According to DFT (r2SCAN), an O atom (bonded to 1 In and 2 Ga at 1.82 to 2.18 Å) in a-InGaZnO<sub>4</sub> (defect-free, quenched sample 6) (remark: such values missed their lab check; a learned potential made the glass) has a nuclear quadrupole coupling constant C_Q of ¹⁷O of 4.98 MHz and an EFG tensor asymmetry of 0.73.